DFT (PBE) predicts that LiInO2 [Cmmm, No. 65] has a bulk modulus of 69 GPa.
r2SCAN meta-GGA predicts that TiV2W3N6 [Imm2, No. 44] (-3% [001] uniaxial strain) has a DOS within ~0.4 eV of EF of 0.356 states/eV per atom, an elastic strain energy of 17.33 meV atom⁻¹ and a σ (uniaxial, tension positive) of -19.25 GPa.
SevenNet-0 (machine-learned potential) predicts that CaTa2O6 [Fm-3m, No. 225] has a bulk modulus of 203 GPa.
DFT (PBEsol) predicts that VTaNb2N4 [P3m1] (P3m1 order with 9% unlike pairs) has an average volume per atom of 10.1 Å³/atom.
DFT (PBE) predicts that ZrSiC2 [P3m1] (+2% uniaxial strain along [1-100]) (remark: doubtful) has a mean electronic dielectric constant ε∞ of 15.82 and an isotropically averaged refractive index n(λ → ∞) of 3.977.
r²SCAN+rVV10 predicts that AlB3N3As [P3m1, No. 156] (at a pressure of 4 GPa) has a DOS within ~0.2 eV of EF of 0.197 states/eV per atom.
DFT (PBEsol) predicts that antiperovskite Cr3GaN [Pm-3m] (-3.6% biaxial strain in the (001) plane) has a calculated band-gap energy of 0.00 eV.
SevenNet-0 (machine-learned potential) gives La2Co2GaAs [Imm2, No. 44] (remark: doubtful: it relaxed to a cell whose proportions differ from the given one's by over 8%) a lowest zone-center optical phonon frequency (negative if imaginary) of 35.10 1/cm.
GFN1-xTB (tight binding) predicts that Nb2Se5 [I4/mmm, No. 139] (at a pressure of 2 GPa) (remark: doubtful: it relaxed to a cell whose proportions differ from the given one's by over 8%) has a DOS within ~0.2 eV of EF of 0.898 states/eV per atom.
DFT (PBEsol) predicts that a sheet of NbSeTe (remark: without LO-TO splitting) has a highest Γ-point phonon frequency of 275 1/cm.
DFT (PBE) gives AlN [F-43m] (at 3 GPa) an electron band mass of 0.37 m_e.
DFT-LDA predicts that alpha-As has a bulk modulus of 60 GPa. Experiment gives it a bulk modulus of 63.1 GPa (298 K).
r2SCAN meta-GGA gives Ta2NbPS10 [Pmm2, No. 25] (remark: doubtful: it includes the strain energy of another functional's geometry) a formation energy from the elements of -0.46 eV per atom.
DFT (PBEsol) predicts that Sr2CaGa3Sn3H3 [R3, No. 146] has a Debye temperature ΘD from the average sound velocity of 302.7 K.
DFT (PBEsol) gives ScAlO3 [Cm] (+0.75% biaxial strain in the (100) plane) a longest Al–X distance (X = first-shell neighbor) of 2.144 angstrom and an εzz (z normal to the (100) plane) of -0.909 %.
DFT (PBE) gives Mg3SnO4 [C2/m] a calculated band-gap energy of 1.08 eV.